Computed values

Calculations on an added Sn atom in a-Al2O3 (in charge state +2, EF = (E_VBM + E_CBM)/2, averaged over the most favourable site per cell) with r2SCAN+rVV10 on r2SCAN geometries (remark: not checked against measurements; a learned potential made the glass) yield a formation energy in the Sn-rich limit (bulk Sn reference) of 1.00 eV and an E_sol (ref. free Sn atom) of -2.38 eV.
With r²SCAN, we obtain for substitutional Cu on the Nb site in niobium carbide (NbC) [No. 225] (remark: not checked against measurements) a defect formation energy of dissolved Cu, chemical potentials fixed by bulk Cu and bulk Nb of 4.37 eV.
Calculations on interstitial N in Pd [No. 225] (most stable site without zero-point energy, N next to 4 Pd, N taken from N2 gas) with r²SCAN (remark: this method missed its lab check on heats of solution; run without spin, though r2SCAN would give the crystal moments) yield an energy of solution ΔE_sol (ZPE not included) of 1.28 eV.
Calculations on Cu on C's site in Ta2C [P-3m1] (rich limits set by the pure elements or spontaneous vacancies, ignoring other compounds) with PBEsol on r2SCAN geometries (remark: not checked against measurements) yield a Cu impurity formation energy in the Ta-rich limit, referenced to bulk Cu of 3.87 eV and a Cu impurity formation energy in the C-rich limit, referenced to bulk Cu of 5.87 eV.
With r2SCAN+rVV10 on r2SCAN geometries, we obtain for one excess Sn atom in hydrogenated a-SiCN at 39 at.% H (in charge state +2, EF = (E_VBM + E_CBM)/2, averaged over the most favourable site per cell) (remark: not checked against measurements; the glass is a bond-switching model; the glass settled further in some cells) a formation energy in the Sn-rich limit (bulk Sn reference) of 3.29 eV and an E_sol (ref. free Sn atom) of -0.10 eV.
With r2SCAN+rVV10 on rescaled r2SCAN geometries, we obtain for one F atom captured by the Ti monovacancy in titanium silicide (TiSi2) [No. 63] (F next to 1 Si, host Si displaced off the lattice sites, including the vacancy's formation, F taken from HF with release of H2, removed Ti referred to the pure element) (remark: not checked against measurements) an energy of solution ΔE_sol (ZPE not included) of 4.30 eV and an energy of dissolution (r2SCAN ZPVE included) of 4.25 eV.
Calculations on one S atom captured by the Si monovacancy in nickel silicide (NiSi) [No. 62] (S with 6 Ni and 2 Si neighbors, incl. vacancy formation, μ_S from H2S with H2 released, μ_Si from pure Si) with r²SCAN (remark: not checked against measurements) yield an energy of solution ΔE_sol (ZPE not included) of 1.31 eV and a zero-point-corrected energy of solution ΔE_sol of 1.22 eV.
With r2SCAN on r2SCAN+rVV10 geometries, we obtain for one Ar atom in amorphous carbon-doped silicon oxide (SiCOH) with a methyl/Si molar ratio of unity (represented by Si22C22O33H66) (deepest energy well in a single cell, centered 2.39 Å from the closest atom of the undisturbed matrix, with a closest contact of 2.73 Å between Ar and H) (remark: not checked against measurements; the glass is a bond-switching model) an E_sol (vs. free gas, < 0 if bound) of 0.01 eV.
Calculations on an extra In atom in amorphous W2N (relaxed from the largest voids, mean over sites) with r²SCAN (remark: not checked against measurements; a learned potential made the glass; the glass settled further at some sites) yield a formation energy in the In-rich limit (bulk In reference) of 1.20 eV.
Calculations on one O atom captured by the Co monovacancy in cobalt silicide (CoSi) [No. 198] (O neighboring 2 Si and 1 Co, vacancy creation included, reference states: O2(g) for added O, elemental cobalt for removed Co) with r2SCAN+rVV10 on rescaled r2SCAN geometries (remark: not checked against measurements) yield an energy of solution ΔE_sol (ZPE not included) of 0.72 eV and an energy of dissolution (r2SCAN ZPVE included) of 0.76 eV.
With r²SCAN, we obtain for one H atom captured by the Ti monovacancy in TiAl3 intermetallic [No. 139] (H with 1 Ti and 3 Al neighbors, including Ti vacancy formation, chemical potentials from gaseous H2 for H and the pure element for Ti) (remark: not checked against measurements; a site further from the vacancy may bind it more) an energy of solution ΔE_sol (ZPE not included) of 2.94 eV and a zero-point-corrected energy of solution ΔE_sol of 2.97 eV.
With PBEsol on rescaled r2SCAN geometries, we obtain for interstitial O in titanium aluminum carbide (Ti2AlC) [No. 194] (lowest-energy site, O coordinated by 3 Al and 2 Ti, O from H2O with H2 as by-product) (remark: not checked against measurements) an energy of solution ΔE_sol (ZPE not included) of -1.26 eV and an energy of dissolution (r2SCAN ZPVE included) of -1.48 eV.
Calculations on substitutional Ru on the N site in titanium tantalum nitride (TiTaN2) [No. 141] (atomically ordered alloy) with r²SCAN (remark: not checked against measurements) yield a solution energy of Ru relative to bulk Ru and N2 of 7.10 eV.
With optB86b-vdW on r2SCAN geometries, we obtain for Mo on Ti's site in Ti5Si3 [P63/mcm] (the lowest of the inequivalent sites, rich limits set by the pure elements or spontaneous vacancies, ignoring other compounds) (remark: not checked against measurements) a Mo impurity formation energy in the Ti-rich limit, referenced to bulk Mo of 0.21 eV and a Mo impurity formation energy in the Si-rich limit, referenced to bulk Mo of -1.03 eV.
With r2SCAN on r2SCAN+rVV10 geometries, we obtain for one H2O molecule in amorphous SiOC (9 at.% C, no H, modeled as Si42C10O64) (deepest energy well in a single cell, centered 2.29 Å from the closest atom of the undisturbed matrix, with a closest contact of 1.96 Å between O and Si) (remark: not checked against measurements; the glass is a bond-switching model; for the intact gas, which may also react with the glass) an E_sol (vs. free gas, < 0 if bound) of -0.67 eV.
Calculations on interstitial H in molybdenum silicide (Mo3Si) [No. 223] (preferred site, H chemical potential from H2(g)) with r2SCAN+rVV10 on rescaled r2SCAN geometries (remark: not checked against measurements) yield an energy of solution ΔE_sol (ZPE not included) of 1.01 eV and an energy of dissolution (r2SCAN ZPVE included) of 1.15 eV.
With RPBE on rescaled r2SCAN geometries, we obtain for one O atom captured by the Cu monovacancy in CuAl2 intermetallic [No. 140] (O adjacent to 4 Al, relative to the defect-free crystal and gas-phase O2, pure Cu as reservoir for the removed Cu) (remark: not checked against measurements) an energy of solution ΔE_sol (ZPE not included) of -2.35 eV and an energy of dissolution (r2SCAN ZPVE included) of -2.32 eV.
Calculations on an extra Y atom in amorphous WN (relaxed from the largest voids, mean over sites) with PBEsol on r2SCAN geometries (remark: not checked against measurements; a learned potential made the glass; the glass settled further at some sites) yield a formation energy in the Y-rich limit (bulk Y reference) of -3.12 eV.
With PBEsol on r2SCAN geometries, we obtain for substitutional Mn on the Ta site in tantalum carbide (TaC) [No. 225] (remark: not checked against measurements) a defect formation energy of dissolved Mn, chemical potentials fixed by bulk Mn and bulk Ta of 2.51 eV.
Calculations on interstitial H in NbAl3 [I4/mmm] (most stable site, H next to 1 Nb and 4 Al, H taken from H2 gas) with PBEsol on rescaled r2SCAN geometries (remark: not checked against measurements) yield an energy of solution ΔE_sol (ZPE not included) of 0.33 eV and an energy of dissolution (r2SCAN ZPVE included) of 0.38 eV.
Calculations on an added Mg atom in a-W2N (largest-void insertion with ionic relaxation, mean of the per-site values) with RPBE on r2SCAN geometries (remark: not checked against measurements; a learned potential made the glass; the glass settled further at some sites) yield a formation energy in the Mg-rich limit (bulk Mg reference) of -0.04 eV.
With HSE06 on r2SCAN geometries, we obtain for an extra Ag atom in amorphous SiO2 (charge -1, Fermi level at mid-gap, mean over cells' lowest sites) (remark: not checked against measurements; a learned potential made the glass) an E_sol (ref. free Ag atom) of 2.49 eV.
With r²SCAN, we obtain for an added Li atom in a-Si3N4 (in charge state +1, EF = (E_VBM + E_CBM)/2, averaged over the most favourable site per cell) (remark: not checked against measurements; a learned potential made the glass; the guest binds to a flaw of the glass in some cells; the glass settled further in some cells) a formation energy in the Li-rich limit (bulk Li reference) of -1.43 eV and an E_sol (ref. free Li atom) of -3.01 eV.
With PBEsol on rescaled r2SCAN geometries, we obtain for the bound vacancy–chlorine pair in Ru [No. 194] (Cl coordinated by 9 Ru, vacancy formation energy included, Cl from HCl releasing H2) (remark: not checked against measurements) an energy of solution ΔE_sol (ZPE not included) of 4.36 eV and an energy of dissolution (r2SCAN ZPVE included) of 4.35 eV.
With RPBE on rescaled r2SCAN geometries, we obtain for one Cl atom captured by the Os monovacancy in OsAl intermetallic [No. 221] (Cl neighboring 8 Al and 5 Os, vacancy creation included, reference states: Cl2(g) for added Cl, elemental osmium for removed Os) (remark: not checked against measurements) an energy of solution ΔE_sol (ZPE not included) of 3.15 eV and an energy of dissolution (r2SCAN ZPVE included) of 3.16 eV.
Calculations on an added Mo atom in a-Ta2O5 (in charge state +3, EF = (E_VBM + E_CBM)/2, averaged over the most favourable site per cell) with r²SCAN (remark: not checked against measurements; a learned potential made the glass) yield a formation energy in the Mo-rich limit (bulk Mo reference) of -0.89 eV and an E_sol (ref. free Mo atom) of -6.50 eV.
Calculations on one NO molecule in hydrogenated amorphous silicon carbon nitride (SiCN:H) with 21 at.% H (model composition Si46N32C26H28) (deepest energy well in a single cell, centered 2.41 Å from the closest atom of the undisturbed matrix, with a closest contact of 2.19 Å between N and H) with r2SCAN+rVV10 (remark: not checked against measurements; the glass is a bond-switching model; the search can miss sites where the gas takes an electron or reacts; for the intact gas, which may also react with the glass) yield an E_sol (vs. free gas, < 0 if bound) of -0.39 eV and a zero-point energy correction to the solution energy of 0.03 eV.
Calculations on one H atom captured by the Ti monovacancy in titanium aluminum nitride (TiAlN2) [No. 141] (1 N adjacent to H, one Al relocated from its regular position to one of the Ti sites, including the cost of creating the vacancy, reference states: gaseous H2 for H, pure Ti for the removed atom) with r²SCAN (remark: not checked against measurements) yield an energy of solution ΔE_sol (ZPE not included) of 2.65 eV and a zero-point-corrected energy of solution ΔE_sol of 2.81 eV.
Calculations on Cl trapped at a vacancy of Ru in Ru2Al3 [I4/mmm] (Cl next to 4 Ru and 5 Al, one Al atom moved from its own site to a site of Ru, including the vacancy's formation, Cl taken from HCl with release of H2, removed Ru referred to the pure element) with PBEsol on rescaled r2SCAN geometries (remark: not checked against measurements) yield an energy of solution ΔE_sol (ZPE not included) of 4.14 eV and an energy of dissolution (r2SCAN ZPVE included) of 4.14 eV.
Calculations on one He atom in amorphous phase of Zr2Al2O7 (deepest energy well in a single cell, centered 2.18 Å from the closest atom of the undisturbed matrix, with a closest contact of 2.32 Å between He and O) with rev-vdW-DF2 on r2SCAN+rVV10 geometries (remark: not checked against measurements; a learned potential made the glass) yield an E_sol (vs. free gas, < 0 if bound) of 0.53 eV.
With PBE0-D3(BJ) on r2SCAN+rVV10 geometries, we obtain for one NO molecule in organosilicate glass (SiCOH) with CH2 as a quarter of its bridges (modelled as Si32C16O48H32) (at one cell's lowest site, centred 2.59 Å from the nearest atom of the undisturbed glass, closest contact O to H 2.57 Å) (remark: not checked against measurements; the glass is a bond-switching model; the search can miss sites where the gas takes an electron or reacts; a lower site may be missing) an E_sol (vs. free gas, < 0 if bound) of -0.28 eV.
With PBEsol on r2SCAN geometries, we obtain for an added Na atom in a-Al2O3 (in charge state +1, EF = (E_VBM + E_CBM)/2, averaged over the most favourable site per cell) (remark: not checked against measurements; a learned potential made the glass) a formation energy in the Na-rich limit (bulk Na reference) of -1.51 eV and an E_sol (ref. free Na atom) of -2.66 eV.